binary-encounter-Bethe (BEB) theory on G0W0 levels//ωB97X-D3(BJ) gives gaseous SiH3(hmds) (name: (bis(trimethylsilyl)amino)silane) (remark: not checked against measurements) a total electron impact ionisation cross-section at 70 eV of 32.6 Å², a total electron impact ionisation cross-section at 100 eV of 31.1 Å², a total electron impact ionisation cross-section at 200 eV of 23.9 Å², a total electron impact ionisation cross-section at 500 eV of 13.7 Å² and a total electron impact ionisation cross-section at 1000 eV of 8.21 Å².

binary-encounter-Bethe (BEB) theory on G0W0 levels//ωB97X-D3(BJ) gives gaseous WH2Cl2 (name: dichlorodihydridotungsten) (remark: not checked against measurements) a total electron impact ionisation cross-section at 70 eV of 13.1 Å², a total electron impact ionisation cross-section at 100 eV of 12.5 Å², a total electron impact ionisation cross-section at 200 eV of 9.66 Å², a total electron impact ionisation cross-section at 500 eV of 5.55 Å² and a total electron impact ionisation cross-section at 1000 eV of 3.33 Å².